Simulation summary

NbPtCuZn [F-43m] by DFT (r2SCAN) -> E_f -0.36 eV/atom
monoclinic IrSc2Si [P2_1/m, #11] by DFT (r2SCAN) -> E_f -0.93 eV/atom
tetragonal Au4SiP8 [I4_1/a, #88] by DFT (r2SCAN) -> E_f -0.08 eV/atom
Ba4MgSn3O12 [Im-3m] by DFT (r2SCAN) -> E_f -2.37 eV/atom
orthorhombic Zn8Pt2Ir [Immm, #71] by DFT (r2SCAN) -> E_f -0.39 eV/atom
rhombohedral SnCu3Cs2F12 [R-3m, #166] by DFT (r2SCAN) -> E_f -2.42 eV/atom
orthorhombic Sn3GaBa2 [Pmm2, #25] by DFT (r2SCAN) -> E_f -0.60 eV/atom
Zr2Ta3Si4 [P21/c] by DFT (r2SCAN) -> E_f -0.86 eV/atom